La2Ag3Al5 in P-4m2 by r2SCAN meta-GGA => ħω_p 3.70 eV, root-mean-square Fermi velocity 4.54 ×10⁵ m/s, ρ_0 × λ 17.9 ×10⁻¹⁶ Ω m², minimum plasma frequency 3.00 eV, maximum Drude plasma frequency 4.01 eV, resistivity–mean free path product along the best axis 15.5 ×10⁻¹⁶ Ω m²
α-quartz GeO2 by r2SCAN meta-GGA => O NQCC (absolute value) 7.66 MHz, max. NQR freq. (O) 2.17 MHz
Sr2Pd4AuAs3 in P-4m2 by r2SCAN meta-GGA => shortest Pd–As bond length 2.43 Å, shortest Pd–Au bond length 2.63 Å, shortest Sr–Au bond length 3.36 Å
C12H22Br2 in C2/c by r²SCAN+rVV10 => shortest C–H bond length 1.08 Å, shortest C–C distance 1.37 Å, shortest C–Br bond length 2.02 Å
Gd2RhAu in Amm2 by r2SCAN meta-GGA => ħω_p 3.87 eV, root-mean-square Fermi velocity 4.58 ×10⁵ m/s, ρ_0 × λ 16.3 ×10⁻¹⁶ Ω m², minimum plasma frequency 3.33 eV, maximum Drude plasma frequency 4.11 eV, resistivity–mean free path product along the best axis 14.5 ×10⁻¹⁶ Ω m²
Cs2LiBiF6 in Fm-3m by r2SCAN meta-GGA => average net Bader charge per Cs atom 0.91 e, average net Bader charge per Li atom 0.93 e, average net Bader charge per Bi atom 2.18 e, average net Bader charge per F atom -0.82 e
Ba4SrIn5Sn in P-6m2 by r2SCAN meta-GGA => imaginary part of the interband dielectric function at 3 eV 13, imaginary part of the interband dielectric function at 5 eV 4.2
α-quartz-type GaAsO4 in P3121 by GW (G₀W₀@r²SCAN) => calculated smallest direct band-gap energy E_g,dir 6.75 eV, quasiparticle renormalization factor Z at the VBM 0.78, quasiparticle weight at the conduction band minimum 0.84, calculated band gap in the presence of spin-orbit coupling 6.64 eV, calculated smallest same-k valence-to-conduction gap with SOC 6.75 eV